Simulation summary

According to vdW-DF3-opt1, monoclinic Na2CdGeSe2S2 (space group C2, No. 5) has a volume per atom of 22.3 Å³ per atom. At the rev-vdW-DF2 level, rhombohedral CuInTe2 (space group R3m, No. 160) (remark: without LO-TO splitting) shows a highest phonon wavenumber at q = 0 (without LO–TO splitting) of 178 cm-1. According to SG4, orthorhombic In3SbTe2 (space group Immm, No. 71) (at 0.5 GPa) has a density of states within about 0.2 eV of the Fermi energy of 0.283 states/eV per atom. According to HSE06, lithium niobite (LiNbO2) (-2% uniaxial strain along [11-20]) has a calculated VBM–CBM gap of 2.27 eV. At the PET-MAD-S 1.6 (machine-learned potential) level, tetragonal Zr5RuAl4 (space group P4/mmm, No. 123) shows a bulk modulus B of 109 GPa. At the PET-MAD-S 1.6 (machine-learned potential) level, BaTeI (space group Immm) shows a Hill shear modulus of 7.16 GPa, a Hill Young's modulus EH of 18.84 GPa, a Voigt-Reuss-Hill Poisson ratio ν_VRH of 0.315, a polycrystalline P-wave velocity of 2.335 km s⁻¹, a transverse acoustic velocity vT in polycrystalline form of 1.213 km s⁻¹ and a θD^el of 114.0 K. At the r2SCAN+SOC level, tetragonal LiZn2GaPb (space group I-4m2, No. 119) shows a volume per atom of 21.2 Å³ per atom. At the r²SCAN level, CMn2 (space group P-3m1) (on the lattice of CV2) shows an average nearest-neighbor distance ⟨dNN⟩ of 1.998 angstrom and a mean Mn-site bond distance (CN = 3) of 1.998 angstrom. At the LDA level, cubic CdSe (space group Fm-3m, No. 225) (remark: without LO-TO splitting) shows a highest phonon wavenumber at q = 0 (without LO–TO splitting) of 108 cm-1. In the lab, CdSe (wurtzite, P63mc) shows a zone-centre TO phonon of 21 meV (300 K, E1). At the HSE06 level, rhombohedral Zn2Ga2O5 (space group R3m, No. 160) (+3% biaxial strain in the (10-10) plane, other dimensions held) shows a calculated VBM–CBM gap of 2.66 eV. According to r²SCAN, PtPdNi2Si2 (space group P4mm) (+1.6% uniaxial strain along [001], other dimensions held) has a density of states within about 0.2 eV of the Fermi energy of 0.163 states/eV per atom, a direction-averaged ωp of 3.614 eV, a ħω_p,ab of 3.792 eV, a Drude ħω_p (c-axis component) of 3.228 eV, an orientation-averaged ρλ product of 26.95 10⁻¹⁶ Ω m² and an ab-plane ρ × λ of 24.60 10⁻¹⁶ Ω m². According to r²SCAN, monoclinic MgCdHgZnO4 (space group Cm, No. 8) has a length of lattice vector a of 11.20 angstrom, a b-axis lattice constant of 3.357 angstrom, a unit-cell edge length c of 6.072 angstrom, a calculated density of 6.879 g/cm^3, an average nearest-neighbor distance ⟨dNN⟩ of 2.025 angstrom and an angle β between the conventional lattice vectors a and c of 99.26 deg. At the TM level, TlScF6 (space group R-3) (+3.6% uniaxial strain along [0001]) shows a volume per atom of 14.3 Å³ per atom. According to EAM (force field), hexagonal Ni2Co3Pd (space group P-6m2, No. 187) (-1.5% biaxial strain in the (11-20) plane) has a strain energy Es of 4.010 meV per atom and an average in-plane stress (σxx + σyy)/2 (tensile > 0) of -3.530 GPa. According to r2SCAN+rVV10, rhombohedral TiZrSnSe6 (space group R3, No. 146) (on the lattice of HfZrSnSe6) has an average nearest-neighbor distance ⟨dNN⟩ of 2.622 angstrom and a mean Ti-site bond distance (CN = 6) of 2.595 angstrom. At the HSE06 level, trigonal LaRuBiO6 (space group P312, No. 149) shows a formation enthalpy of -1.68 eV atom⁻¹. According to HSE06+D3(BJ), monoclinic SbN2SeS (space group C2/m, No. 12) has a volume per atom of 23.4 Å³ per atom. According to HSE06, cubic Hf4Au4InGa3 (space group P-43m, No. 215) (at 2 GPa) (remark: without LO-TO splitting) has a highest phonon wavenumber at q = 0 (without LO–TO splitting) of 199 cm-1. According to PET-OMat-S (machine-learned potential), tetragonal GeSi2 (space group I4_1/amd, No. 141) (+2.4% biaxial strain in the (001) plane) has a strain energy Es of 10.76 meV per atom and an average in-plane stress (σxx + σyy)/2 (tensile > 0) of 3.284 GPa. According to mBJ, trigonal MgCd2Zn5O8 (space group P3m1, No. 156) has an electron effective mass m* of 0.40 m₀. At the r²SCAN level, CaAu2GaAl (space group I-4m2) shows a volume per atom of 20.3 Å³ per atom. According to PBEsol, tetragonal Ag2RbPS4 (space group I-42m, No. 121) (on the lattice of Na2RbPS4) (remark: without LO-TO splitting) has a highest phonon wavenumber at q = 0 (without LO–TO splitting) of 474 cm-1. According to mBEEF, cubic Ni2SnO4 (space group Fd-3m, No. 227) (remark: not the ground state; doubtful: it includes the strain energy of another functional's geometry) has a formation enthalpy of -1.42 eV atom⁻¹. According to PET-MAD-S 1.6 (machine-learned potential), orthorhombic HfVCN (space group Pmn2_1, No. 31) has a Hill shear modulus of 106.9 GPa, a Hill Young's modulus EH of 279.2 GPa, a Voigt-Reuss-Hill Poisson ratio ν_VRH of 0.306, a polycrystalline P-wave velocity of 6.281 km s⁻¹, a transverse acoustic velocity vT in polycrystalline form of 3.321 km s⁻¹ and a θD^el of 497.9 K.